| formula | space group | method | universal anisotropy index A^U |
|---|---|---|---|
| Ta5Mo4Co | P4/mmm | DFT (r2SCAN) | 0.62 |
| Ti2AgIn3 | P4/mmm | DFT (r2SCAN) | 0.40 |
| MnGa5 | I4/mcm | DFT (r2SCAN) | 0.21 |
| Sc6Sn2N | Fm-3m | DFT (r2SCAN) | 1.5 |
| La3MgC4 | C2/m | DFT (r2SCAN) | 0.78 |
| SmRu2 | Fd-3m | DFT (r2SCAN) | 1.8 |
| Sr2Zn4GaSi3 | P-4m2 | DFT (r2SCAN) | 0.19 |
| Y4RhBi | P2_1/m | DFT (r2SCAN) | 1.6 |